First-principles data

| Crystal | Space group | System | Theory | Result |
|---|---|---|---|---|
| KLiTa2O6 | R3 | -1.5% biaxial strain in the (0001) plane | SevenNet-l3i5 (machine-learned potential) | E<sub>strain</sub> 2.814 meV per atom; half-trace of the in-plane stress tensor (compression negative) -2.349 GPa |
| Ca1 Ge2 O7 V1 | #40 | - | PBE+U | a 7.299 Å; lattice constant b 15.33 Å; c-axis length 5.508 Å |